Simulation summary

orthorhombic HoSI (space group Pmmn, No. 59) was studied in r²SCAN+rVV10, where its B_0 equals 22 GPa.
rhombohedral ZnCrB2O6 (space group R-3, No. 148) was studied in r²SCAN+U, where its m_e* (DOS) equals 1.0 mₑ, its effective density of states for electrons at T = 300 K equals 2.7e+19 cm^-3, its splitting between the lowest CB and the next like-spin CB equals 3.40 eV, its spin splitting between the conduction band edges equals 2.25 eV, its hole mass equals 3.4 mₑ and its valence-band density-of-states effective mass equals 6.4 mₑ.
Within r²SCAN shifted to the HSE06 gap, monoclinic sodium plutonium oxide Na4PuO4 (space group C2/m, No. 12) is found to have a calculated absorption edge offset above E_g of 0.01 eV, a direct-transition absorption onset at α = 10 × 10⁴ cm⁻¹ of 5.21 eV, a direct contribution to the absorption coefficient at 589 nm of 0.00 per μm and a limiting efficiency of a 0.5-micrometre-thick solar cell based on the direct absorption spectrum of 9.4 %.
Within r²SCAN+rVV10, tetragonal C12H36Cl2MoP4 (space group I-42m, No. 121) is found to have a net spin moment of 0.0 μB/atom.